Simulation summary

| Compound | Space group | Case | Functional | Remark | Result |
|---|---|---|---|---|---|
| amorphous Si3N4 with 4.3 NH2 and 4.3 NH per nm² | - | surface Si atom (bonded to 3 N, and to F of the adsorbate; 2.3 Å below the adsorbate-free surface's top heavy atom) beside reacted SiF4 (split into F3Si (on N) and F (on Si)), coverage 0.86 per nm² | r²SCAN on r²SCAN+rVV10 geometries | one small patch, and a learned potential made the glass; the surface is metastable, as it has a lower form; other products may be lower | initial-state Bader charge of Si (no core hole) 3.12 e; net Bader charge of the core-ionized silicon atom, core-hole charge included 3.17 e |
| silicon (100) surface (2×1) whose dimers each carry one hydrogen atom and one NH$_{2}$ group, with all the groups on the same side of the row | - | surface Si atom (bonded to N and 2 Si, and to O of the adsorbate; 1.5 Å below the adsorbate-free surface's top heavy atom) beside reacted H2O2 (split into H2O (with no bond to the surface) and O (on Si)), areal coverage of 0.85 per square nanometer | r²SCAN on r²SCAN+rVV10 geometries | other products may be lower | initial-state Bader charge of Si (no core hole) 1.72 e; net Bader charge of the core-ionized silicon atom, core-hole charge included 0.86 e |
| OH-terminated amorphous SiO$_{2}$ (4.1 OH nm⁻²) | - | Si atom (in H3OSi; bonded to 2 H and O, and to O of the surface) of the adsorbed product of the step O-SiH2I* + H2O → O-SiH2(OH)* + HI (earlier: SiH2I2 binds at O-H and loses I as HI), areal coverage of 0.69 per square nanometer | r²SCAN on r²SCAN+rVV10 geometries | one small patch, and a learned potential made the glass; the surface is metastable, as it has a lower form; the product may have lower forms | initial-state Bader charge of Si (no core hole) 2.94 e; net Bader charge of the core-ionized silicon atom, core-hole charge included 2.63 e; adsorbate's uptake of Bader electrons in response to core ionisation (overstates the charge transfer) 0.24 |
| 4H-SiC | P63mc | interstitial H next to interstitial H, 4H polytype, charge 0, atom: Si with 4 C at 1.87 to 1.92 Å, 1.9 Å from the defect | r²SCAN | - | ground-state partial charge on silicon from Bader analysis 2.71 e; defect-induced change in the Bader charge on silicon -0.02 e |
| clean Si-Co-Si trilayer-terminated CoSi$_{2}$(111) | - | surface Si atom (bonded to 3 Co and 2 Si, and to N of the adsorbate; level with the adsorbate-free surface's top heavy atom; one of 2 alike) beside intact adsorbed NO, areal coverage of 0.91 per square nanometer | r²SCAN on r²SCAN+rVV10 geometries | - | initial-state Bader charge of Si (no core hole) 0.86 e; net Bader charge of the core-ionized silicon atom, core-hole charge included 0.15 e |